Computed values

Crystal, Space group, System, Theory, Remark, Result
Pt7Ni2, -, "(11-20)-oriented film, ~7 Å slab cut parallel to {211} of the cubic parent structure, with Au occupying the outermost Pt sites", HSE, doubtful, workfunction 5.0 eV
LaBiO3, P21/c, "neutral Bi vacancy, 40-atom cell, from the pure elements", MACE-MPA-0+D3(BJ) (machine-learned potential), -, energy of formation 2.6 eV
Sc2Pt4Zn3, C2/m, -, r²SCAN, -, volume per atom 16 Å³ per atom
CoPS, Pmn21, "neutral vacant P site (Va_P), relative to the pure elements, supercell of 24 atoms", HSE, doubtful: it includes the strain energy of another functional's geometry, energy of formation 3.7 eV
Zr2Pd3Te10, P-1, -, rVV10, -, electronic DOS in a window of about ±0.4 eV centered on the Fermi energy 0.498 states/eV per atom
Ca2PtSi, R3m, "Al substituting for Pt (Al_Pt), 1 in every 7 substituted", GGA-PBEsol, -, electronic DOS in a window of about ±0.4 eV centered on the Fermi energy 0.665 states/eV per atom
Li2MnBr5, Cm, "Co substituting for Mn (Co_Mn), 1 in every 4 substituted", PET-OMat-S (machine-learned potential), -, energy of substitution 1.9 eV
delafossite CuInO2, R-3m, "Zn substituting for In (Zn_In), 1 in every 7 substituted", mTASK, -, total spin magnetic moment of the cell 1 Bohr magnetons; max. atomic spin moment ms 0.145 Bohr magnetons
ZrCo2Al, Fm-3m, "(110) surface, 6.4 Å film", HSE12s, -, calculated Eg 0.0 eV
Ba3MnSb2O9, P-3m1, "Bi substituting for Sb (Bi_Sb), 1 in every 4 substituted", r²SCAN, -, lattice constant a 5.837 Å; length of lattice vector c 7.220 Å; ⟨d⟩ from the doped site to its 6 NNs 2.269 Å; ΔV/V (per-atom volumes) 1.959 %
SrGe2I6, C2/m, -, r2SCAN+rVV10, -, mean interlayer distance 7.013 Å
Mn3Ni, I4/mmm, "(1 0 0) face, d_slab = 3.5 Å", GGA-PBEsol, -, nearest-neighbor distance averaged over all atoms 2.369 Å; slab thickness between the outermost nuclei 2.825 Å; minimum distance between any two atoms 2.359 Å
Y5SiSe4, I4/m, "(1 0 0) face, d_slab = 13.6 Å", MS1, doubtful, electronic DOS in a window of about ±0.2 eV centered on the Fermi energy 0.470 states/eV per atom
Ta7Nb5, Cmmm, "Ti substituting for Nb (Ti_Nb) (site 3 of 3), 1 in every 10 substituted", GGA-PBEsol, -, electronic DOS in a window of about ±0.4 eV centered on the Fermi energy 1.376 states/eV per atom
MgZr2Au3, -, "(101) film, about 12 Å thick ({301} on the underlying tetragonal axes), with Cu for the outermost Au", GGA-PBEsol, -, electronic DOS in a window of about ±0.2 eV centered on the Fermi energy 0.811 states/eV per atom
Mn2CoAl, F-43m, -, HSE, "doubtful: the moment doesn't fit the electron count, so bands are partly filled on this k-mesh", calculated energy gap between occupied and unoccupied states 0.000 eV; max. atomic spin moment ms 3.738 Bohr magnetons